Computed values

When K₂ZrCl₄Br₂ in I4/m is calculated with DFT-PBEsol, the E_form is -1.91 eV per atom.

As measured, unstrained Mn3B4 (Immm) has an ordered moment of 0.44 μB (powder, for Mn, Mn at 4(g) site, neutron diffraction). When Mn₃B₄ in Immm (-0.8% biaxial strain in the (100) plane) is calculated with DFT-r2SCAN, the N(E) within ~0.2 eV of EF is 0.327 states/eV per atom, the spin polarization around the Fermi energy is -2.02 % and the max. atomic spin moment ms is 2.395 μB.

We ran DFT-r2SCAN on TaNbAs₂ in Cm and found that its N(E) within ~0.2 eV of EF is 0.502 states/eV per atom.

We ran DFT-HSE06 on Cu₂CdGeS₃Te in Cm and found that its calculated minimum direct band gap is 1.306 eV.

When ScPtCuIn in F4̄3m is calculated with DFT-r2SCAN, the E_form is -0.72 eV per atom.

When Al₅PSb₄ in R3m (+0.5% biaxial strain in the (0001) plane) is calculated with DFT-HSE06, the calculated VBM–CBM gap is 0.92 eV.

We ran DFT-PBEsol on Na₂MnTeO₆ in R3 (spins alternating (0001) planes) and found that its magnetization M is 0.00 μB/atom.

We ran DFT-PBEsol on CrAlF₆ in P4/mmm (P4/mmm order with 33% unlike pairs) and found that its atomic volume is 12.8 Å³ per atom.

When Cs2CdTe2 in Ibam is calculated with DFT-r2SCAN, the calculated minimum direct band gap is 2.454 eV.

When PbS₂ in P6₃mc is calculated with DFT-HSE06, the calculated minimum direct band gap is 1.004 eV and the harmonic mean of the directional hole effective masses is 1.082 mₑ.

We ran DFT-HSE06 on IrRhNi4Al6 in I4mm and found that its calculated VBM–CBM gap is 0.00 eV.

We ran PET-MAD-S 1.6 (machine-learned potential) on In₂BiS₄ in Imma (remark: doubtful: it relaxed to a cell whose proportions differ from the given one's by over 8%) and found that its softest optical mode frequency at q = 0 (negative if unstable) is 24.53 1/cm.